Calculated properties

compound  symmetry  system  theory  remark  result
single N-for-O substitution in an amorphous oxide with cation composition In:Ga:Zn = 1:2:1  -  O site with initial bond lengths O–Ga 1.84 and 1.93 Å, O–In 2.10 Å, O–Zn 2.30 Å, Fermi level at the CBM, chemical potentials from ½N2 and ½O2  HSE06  a learned potential made the glass; not checked against measurements, and a related check on crystals missed; a single hole may be bound too weakly; one site in one model  formation energy (charge 0) 4.68 eV
orthorhombic Ru2Si  Pnma  Fuchs–Sondheimer p = 0, no grain-boundary scattering, averaged over orientations  RPBE + a Boltzmann size-effect model  not checked against measurements; its bulk resistivity comes from a calculation that missed its lab check  thin-film resistivity at 295 K (5 nm thick) 60.5 μΩ cm; thin-film resistivity at 295 K (10 nm thick) 53.3 μΩ cm; thin-film resistivity at 295 K (20 nm thick) 49.8 μΩ cm; thin-film resistivity at 295 K (50 nm thick) 47.8 μΩ cm
180° domain boundary on (21-30) in wurtzite Al0.250Ga0.750N  -  IDB*, kink density 1 per 2.5 cells, wall displacement via kink migration, single random-alloy realization, 216 sites  r2SCAN+rVV10  -  mean bond length of Al (inside a domain) 1.892 Å; mean bond length of Ga (inside a domain) 1.943 Å; mean bond length of Al (at the wall) 1.887 Å; mean bond length of Ga (at the wall) 1.937 Å
bare (10-10) face of GaN  -  Si atom (in C3H9Si; bonded to 3 C, and to N of the surface) of the adsorbed product of the step SiMe3(NMe2) → SiMe3* + NMe2*, adsorbed at a surface density of 1.01 × 10¹⁴ per cm²  PBEsol ΔSCF on r2SCAN+rVV10 geometries  its lab check passed, but had no case like this; the product may have lower forms  core-level Si 2p3/2 binding energy (from the vacuum level of the adsorbate-free surface, calibrated to one measured line) 105.46 eV
4-layer WSe2 with AbA BcB CbC BaB stacking  -  sites labeled bottom to top, uppercase for anions and lowercase for cations  LDA  not checked against measurements  spacing between the facing atomic planes of layers 1 and 2 (from the bottom) 3.081 Å; spacing between the facing atomic planes of layers 2 and 3 (from the bottom) 3.071 Å; spacing between the facing atomic planes of layers 3 and 4 (from the bottom) 3.083 Å
gaseous HfCl4(AsH3)  -  name: (arsine)tetrachlorohafnium  binary-encounter-Bethe (BEB) theory on Hartree-Fock orbitals with an ωB97M-V threshold  not checked against measurements; Hartree-Fock's electronic state may differ from DFT's  total electron-impact ionization cross section at 100 eV 19.2 Å²; total electron-impact ionization cross section at 200 eV 14.9 Å²; total electron-impact ionization cross section at 500 eV 8.53 Å²; total electron-impact ionization cross section at 1000 eV 5.12 Å²
HfCl4 adsorbed on GaAs(100)-(2×2), ending in As dimers with one H each  -  coverage 0.78 per nm², intact  r2SCAN+rVV10  not checked against measurements  adsorption energy (negative if bound) -0.90 eV
missing O atom near the interface of amorphous SiO2 with amorphous InGaZnO4, atomistic model 2  -  0.4 Å into the amorphous SiO2 from interface 1, total charge +1, reaction: H in the O vacancy → the vacancy + H on a nearby anion  HISS  one path at one site in one model; an end point may not be fully relaxed; may include a change elsewhere in the stack; the products have a lower arrangement; not checked against measurements  reaction energy (final less initial state) 2.44 eV